{"formula": "orthorhombic Cu2In", "sg": "Cmcm", "case": "(001)-oriented surface, d_slab = 4.3 Å", "xc": "HSE", "computed electronic band gap [eV]": 0.0}
{"formula": "Sc6Ru3Ir2", "sg": "Immm", "xc": "PBEsol+DMFT", "computed electronic band gap [eV]": 0.0}
{"formula": "tetragonal V3Al", "sg": "P4/mmm", "experiment": "V3Al (phase not stated): band gap = 0 eV (a metal, no gap)", "xc": "HSE", "computed electronic band gap [eV]": 0.0}
{"formula": "Y3Ag8", "case": "(001) film, about 11 Å thick ({210} on the underlying cubic axes)", "xc": "HSE12s", "computed electronic band gap [eV]": 0.0}
{"formula": "tetragonal Na2H4InO4Cl", "sg": "P4/nmm", "xc": "HSE", "computed electronic band gap [eV]": 5.2}
{"formula": "orthorhombic Mg8Au3Bi2", "sg": "Cmmm", "xc": "HSE12s", "computed electronic band gap [eV]": 0.0}
{"formula": "monoclinic NaZn2InS4", "sg": "Cm", "xc": "GGA-PBEsol", "computed electronic band gap [eV]": 1.2}
{"formula": "tetragonal SrB2C2", "sg": "P4/mbm", "case": "(100)-oriented surface, d_slab = 8.1 Å", "xc": "r2SCAN+D3(BJ)-ATM+SOC", "computed electronic band gap [eV]": 1.0}
{"formula": "trigonal Nb6C5N", "sg": "P-31m", "xc": "GGA-PBEsol", "computed electronic band gap [eV]": 0.0}
{"formula": "Cd2ZnSeTe2", "sg": "I-4m2", "case": "(100) surface, 11.0 Å film", "xc": "GLLB-SC", "computed electronic band gap [eV]": 2.2}
{"formula": "rhombohedral La2Y3", "sg": "R-3m", "case": "(11-20)-oriented surface, d_slab = 3.6 Å", "xc": "HSE", "computed electronic band gap [eV]": 0.0}
{"formula": "Zr2Ti2C3", "sg": "C2/m", "case": "(001) surface, 15.8 Å film", "xc": "HSEsol", "computed electronic band gap [eV]": 0.0}
{"formula": "orthorhombic Ca2YAu2AgIn3", "sg": "Amm2", "xc": "HSE", "computed electronic band gap [eV]": 0.0}
{"formula": "tetragonal Ir3Ni", "sg": "P4/mmm", "case": "(110)-oriented surface, d_slab = 7.6 Å", "xc": "HSE", "computed electronic band gap [eV]": 0.0}
{"formula": "hexagonal HfNiGa", "sg": "P-62m", "xc": "r2SCAN+SOC", "computed electronic band gap [eV]": 0.0}
{"formula": "Rb2K2BeAs2", "case": "thin film exposing the (11-20) face, ca. 8 Å thick, in the ordered crystal's own setting, outermost Be sites occupied by Mg", "xc": "HSE", "computed electronic band gap [eV]": 0.8}